1. amorphous WO3 with 4.1 OH per nm² (a model of tungsten's native oxide), reaction OH* + Hacac → acac* + H2O (Hacac = acetylacetone (enol)), 1.46 nm² cell: optB88-vdW//r²SCAN+rVV10 (remark: not checked against measurements; one patch of a glass that a learned potential made; other bonds change too) ΔEr for forming the adsorbed products from the non-interacting reactants -0.14 eV, energy of the separated products relative to the separated reactants 0.44 eV, reaction energy for desorption of the gaseous product 0.59 eV